First-principles data

Within r²SCAN, LaBeGe (P-6m2) is found to have a computed band gap of 0.00 eV.